Zn2SnO4 (P4122) doped to 3.1×10²¹ cm⁻³ with W on the Sn sublattice (25% of sites), periodic array of neutral dopants, at the undoped r2SCAN lattice
functional: r²SCAN
remark: the same calculation in HSE06 missed its lab check; dopant states pin the Fermi level, so the carrier count is an estimate
Δm*_opt/m*_opt due to SOC (rigid-band undoped host, same electron count): 0.0 %

gaseous IrCl2Br, name: bromodichloroiridium
functional: binary-encounter-Bethe (BEB) theory on G0W0 levels//ωB97X-D3(BJ)
remark: not checked against measurements
total electron-impact ionization cross section at 70 eV: 17.2 Å²
total electron-impact ionization cross section at 100 eV: 16.4 Å²
total electron-impact ionization cross section at 200 eV: 12.8 Å²
total electron-impact ionization cross section at 500 eV: 7.37 Å²
total electron-impact ionization cross section at 1000 eV: 4.43 Å²

a-Ga-Zn-O (cation ratio Ga:Zn = 2:1), O atom (bonded to 2 Ga and 2 Zn; to 1 Ga and 2 Zn without the defect; 3.67 Å from the defect) at interstitial H (charge -1; as a hydroxyl; nearest metals Ga at 2.3 Å, Zn at 2.4 Å, Ga at 2.5 Å, Ga at 2.5 Å and Zn at 2.7 Å)
functional: HSE06 on r2SCAN geometries
remark: such values missed their lab check; a learned potential made the glass; metals trap two of the electrons; includes a lasting rearrangement of the glass; the sign means little, as η is near 1
oxygen-17 quadrupolar coupling C_Q: -3.51 MHz

surface reaction SiH3Cl* → SiH2Cl* + H* on silicon-terminated NbSi2(10-12) precovered with 7.8 CH3/nm², 1.53 nm² cell
functional: optB88-vdW//rev-vdW-DF2
remark: the same calculation in rev-vdW-DF2 missed its lab check on clean surfaces' barriers; the surface itself rearranges; the layer rearranges into a higher form than its reference, and a lower one may exist; may include a further rebuilding of the surface; any barrier to entering the layer is left out
transition-state energy referenced to the vapour-phase reactant: -0.10 eV

wurtzite AlN [P63mc], Li on Al's site next to Sc on Al's site, charge -1, spin 1/2, about Cs symmetry, nucleus: Al with 4 N at 1.85 to 1.91 Å, 1.85 Å from the atom with the most spin, mean of 2 alike
functional: HSE06
remark: the isotropic part lacks core polarization
smallest-magnitude principal value of the ²⁷Al hyperfine tensor: -23.3 MHz
intermediate-magnitude principal component of A(²⁷Al): -26.2 MHz
largest-magnitude principal value of the ²⁷Al hyperfine tensor: -26.8 MHz

zinc-blende indium(III) phosphide [F-43m], P_In–H_i center, charge +1, atom: P with 1 H at 1.43 Å, 3 In at 2.56 Å and 1 P at 3.25 Å, 1.4 Å from the defect
functional: HSE06 ΔSCF on r2SCAN geometries
remark: such values missed their lab check, which had only other elements; one k-point can split like atoms by about 0.3 eV
ΔBE(P 2p) vs. defect-free bulk: 0.46 eV

C-type yttria, F_O–H_i center, charge 0, C1 symmetry, local vibrational mode: the highest of 3
functional: PBEsol at r2SCAN's lattice
harmonic wavenumber for a supercell of 80 lattice sites with single-k-point sampling: 1189 cm⁻¹

AlN with dual cation substitution by Sr (4.17%) and Hf (4.17%) in the layered-hexagonal (h-BN-type) phase, layers held planar, stress-free, one quasi-random Al44Sr2Hf2N48 cell
functional: r2SCAN+rVV10
effective coordination number of N: 4.4
d_mean(N), bond length: 1.959 Å

an O dangling bond (backed by one Hf) with Cl in place of the O near the interface of amorphous HfO2 on monolayer MoS2, 2.0 Å into the amorphous HfO2 from interface 1
functional: r2SCAN+rVV10
remark: one site in one model; not checked against measurements
passivation reaction energy (negative if exothermic) exchanging atoms with Cl2 molecules and O2 molecules (Fermi level at mid-gap of monolayer MoS2): -1.00 eV

a-In-Zn-O (cation ratio In:Zn = 2:1), O atom (bonded to 2 In and 1 Zn; 3.02 Å from the defect) at interstitial H (charge +1; as a hydroxyl; nearest metals Zn at 2.5 Å, In at 2.6 Å, In at 2.7 Å, In at 3.1 Å and Zn at 3.1 Å)
functional: LAK on r2SCAN geometries
remark: such values missed their lab check; a learned potential made the glass; includes a lasting rearrangement of the glass
oxygen-17 quadrupolar coupling C_Q: 5.37 MHz

cubic indium(III) oxide, Al_In–Si_In center, in its lowest form at each charge
functional: DD-r2SCAN
remark: not checked against measurements
lowest principal value of the elastic dipole tensor for q = +1, EF = E_VBM (positive = expansive): -26.5 eV
elastic dipole tensor, middle principal component, q = +1, EF at VBM, positive if the defect expands the lattice: -22.8 eV
maximum principal elastic dipole, charge +1, EF − E_VBM = 0 (positive for expansion): -12.2 eV

an O vacancy near the interface of HfO2 on GaN(0001), 1.9 Å into the amorphous HfO2 from interface 2, the N face, (000-1), of GaN against HfO2, at a site bonded to 2 Hf
functional: HSE06
remark: one site in one model
integrated spin density in charge state -1: 1 μB
minimum Hf–Hf distance across the vacancy (q = -1): 2.96 Å
largest atomic Hirshfeld spin population, on Hf, charge state -1: 0.38 μB

a-Ga-Zn-O (cation ratio Ga:Zn = 1:2), O atom (of a hydroxyl; neighbours Ga at 1.89 Å (which has 4 O), Zn at 2.03 Å (4 O); H at 0.999 Å; 1.0 Å from the defect) at interstitial H (charge +1; as a hydroxyl; nearest metals Ga at 2.4 Å, Zn at 2.4 Å, Zn at 2.5 Å, Zn at 2.9 Å and Zn at 3.0 Å)
functional: LAK on r2SCAN geometries
remark: such values missed their lab check; a learned potential made the glass; includes a lasting rearrangement of the glass
oxygen-17 quadrupolar coupling C_Q: 6.41 MHz
asymmetry ηQ of the quadrupole coupling tensor: 0.54

H3PO4-aided aqueous reaction of water with the SiGe model cluster Si(GeH3)3-OH that breaks the Si–O bond, 3 further explicit waters, etchant at 1 mol/L, associative path
functional: ωB97M-V/SMD//B3LYP-D4
remark: this method missed its lab check
Gibbs free energy barrier at 25 °C (largest rise from the reactants or any preceding minimum): 76.6 kJ/mol
log10 of the reaction rate per bond in 1/s from the Eyring equation at 25 °C with 1 M etchant: -0.6
base-10 logarithm of the second-order rate constant per bond in L/(mol·s) from the Eyring equation at 25 °C and infinite dilution: -0.6

HfZrO4 [P21], Br on O's site, an ordered alloy, on the 2a site with 2 Zr + 1 Hf + 1 O neighbours at a mean 2.21 Å
functional: DD-RSH-CAM
d_min(Br–Zr), q = +1: 2.46 Å
off-center displacement of Br (charge state +1): 0.37 Å
d_min(Br–Zr), q = 0: 2.44 Å
off-center displacement of Br (charge state 0): 0.31 Å
d_min(Br–Zr), q = -1: 2.49 Å
off-center displacement of Br (charge state -1): 0.32 Å

H2SO5 oxidation of the Si–H bond of the Si model cluster Si(SiH3)2(OH)–H in water, 3 further explicit waters, etchant at 1 mol/L, its parts already together, an alternative to the lowest path found, one-step oxidation
functional: r2SCAN-D4/SMD//B3LYP-D4
remark: this method missed its lab check
Gibbs free energy barrier at 25 °C (largest rise from the reactants or any preceding minimum): 61.2 kJ/mol

reaction Al(dmap)I* → Al(dmap)* + I* on Al/Cu-terminated θ-CuAl2(101), dmap: 1-dimethylamino-2-propoxide
functional: harmonic transition-state theory on optB88-vdW//rev-vdW-DF2
remark: the same calculation in rev-vdW-DF2 missed its lab check on barriers
log10 k_fwd (s⁻¹) at 200 °C: 9.4
log10 k_fwd (s⁻¹) at 300 °C: 10.0
log10 k_fwd (s⁻¹) at 400 °C: 10.4
log₁₀(k_−1/s⁻¹), reverse step, per site with θ = 1 for each reacting adsorbate, T = 300 °C: 10.5

isolated MgO(100) slab of 7 cation planes built from the B1 (Fm-3m) phase, 3×3 cell, bare, doped with 1 Zn for Mg per 79 Å² cell, dopants in the middle layers
functional: r2SCAN+rVV10
remark: not checked against measurements; the k-mesh can miss a band edge
IP (average of both sides): 5.33 eV
electron affinity χ (two-surface average): 1.21 eV
calculated energy band gap (counting any surface states): 4.11 eV

amorphous In-Ga oxide (In:Ga = 1:5), Ga atom (bonded to 4 O at 1.80 to 1.94 Å) (the lower in coupling of 2 such), defect-free, quenched sample 5
functional: HSE06 on r2SCAN geometries
remark: such values missed their lab check; a learned potential made the glass
C_Q(⁷¹Ga): 19.0 MHz

diamond cubic silicon [Fd-3m], B_Si–Cr_i center, net spin 4 μB at charge +1 and 5 μB at charge 0
functional: DD-r2SCAN
mass-weighted structural difference ΔQ = (Σ mi ΔR_i²)^½ between charge states +1 and 0: 0.64 amu^½ Å
ΔR_max between charge states +1 and 0: 0.04 Å

trisilylamine adsorbed on α-cristobalite SiO2(101) with 4.9 F per nm², coverage 0.61 per nm², intact
functional: ωB97M-V//r2SCAN+rVV10
remark: not checked against measurements
adsorption energy E_ads (negative = exothermic): -0.45 eV

intermediate in the aqueous cleavage of the Si-N bond of Si(OH)3-NHSiH3 (a cluster model of silicon nitride) by acid hydrolysis with H3O⁺, 2 further explicit waters, etchant at 1 mol/L, associative path; at this point: adduct
functional: ωB97M-V/SMD//B3LYP-D4
Wiberg bond index (WBI) for the Si-N bond to the departing group: 0.44
IAO partial charge of the central Si: 1.87 e
IAO charge on the leaving N: -0.94 e

bare CoSi2(111), ending in a Si-Co-Si trilayer, Al atom (bonded to 3 N, and to Co of the surface) of intact adsorbed Al(NMe2)3, coverage 0.91 per nm²
functional: r2SCAN ΔSCF on r2SCAN+rVV10 geometries
remark: its lab check passed, but had no case like this; its calibration, in a metal, may not carry over
binding energy of the Al 2p3/2 photoemission line (zero at the Fermi level, calibrated using one measured line): 73.21 eV

the aqueous cleavage of the Si-O bond of SiF3-OGe(OH)3 (a cluster model of SiGe's oxide) by water (helped by H3PO4), 3 further explicit waters, etchant at 1 mol/L, associative path
functional: ωB97M-V/C-PCM//B3LYP-D4
remark: this method missed its lab check
log10 of the reaction rate per bond in 1/s from the Eyring equation at 25 °C with 1 M etchant: 4.8

Zr–O cleavage reaction Zr(OSiH3)2(OH)–OSiH3 + HF + H3O⁺ in water (zirconium silicate cluster model), 3 further explicit waters, etchant at 1 mol/L, its parts already together, a path on which the metal first binds the new group
functional: ωB97M-V/SMD//B3LYP-D4
remark: this method missed its lab check; includes the metal's uptake of water; the metal may hold too few waters; forms with a further bridge, which can be much lower, were left out
relative electronic energy of TS3 (Zr-O scission, separated reactants set to zero): -158.8 kJ/mol
Eel(product complex) − Eel(separated reactants): -173.2 kJ/mol

4H-SiC [P63mc], Ti on Si's site next to interstitial H, on the quasi-cubic site of Si, net spin 1 μB at charge 0 and 0 μB at charge -1, in a metastable form at charge 0
functional: r²SCAN
remark: one charge is never the lowest (negative U); this method missed its lab check
(0/-1) thermodynamic transition level above the valence band edge: 0.45 eV
(0/-1) thermodynamic transition level below the conduction band edge: 2.16 eV

cubic Al3Li [Pm-3m], Cl_i center
functional: r²SCAN
off-site displacement of Cl relative to the nearest Al site of the defect-free lattice: 1.21 Å

a-SiO_x with x = 1.75 (simulation cell: Si40O70), one HF molecule, at one cell's lowest site, centred 2.57 Å from the nearest atom of the undisturbed glass, closest contact H to O 1.64 Å, at rest
functional: r2SCAN+rVV10
remark: the glass is a bond-switching model
molecular Bader charge: -0.05 e
internuclear distance of the molecule's bond: 0.960 Å
largest single-atom displacement of the glass network: 0.14 Å
ΔE_strain of the amorphous host: 0.09 eV

amorphous In-Ga-Zn-O (In:Ga:Zn = 1:1:4), O atom (bonded to 4 Zn; 3.67 Å from the defect) at an O vacancy (charge +2; the missing O was bonded to 1 Ga and 2 Zn; nearest metals Zn at 2.1 Å, Zn at 2.3 Å, Ga at 2.9 Å, Zn at 3.1 Å and Zn at 3.2 Å)
functional: HSE06 on r2SCAN geometries
remark: such values missed their lab check; a learned potential made the glass
oxygen-17 quadrupolar coupling C_Q: -2.40 MHz

the aqueous equilibrium [Cu(C2H8N2)2(H2O)2]²⁺ + C2H8N2 ⇌ [Cu(C2H8N2)3]²⁺ + 2 H2O, ligand, in any protonation state: ethylenediamine
functional: ωB97M-V/C-PCM//B3LYP-D4 with no outer waters
remark: the same calculation in ωB97M-V/SMD missed its lab check
lg K for complex formation at 25 °C: 3.7

monoclinic zirconium dioxide, Sr_Zr center, net spin 1 μB at charge -1 and 0 μB at charge -2
functional: HSE06
remark: one charge is never the lowest (negative U); from an extrapolated curve; such values missed their lab check
relaxation energy in charge state -1, from the equilibrium geometry of charge state -2: 1.29 eV
Huang–Rhys factor in charge state -1, starting from the geometry of charge state -2: 33

N(CH3)3 on Al-terminated NiAl(100)
functional: rev-vdW-DF2
ΔE_ZPE upon adsorption: 0.07 eV
q_ads (Bader): -0.17 e
ΔΦ_ads at an area of 1.0 nm² per adsorbate: -1.07 eV
highest-frequency harmonic mode of the adsorbate: 3011 cm⁻¹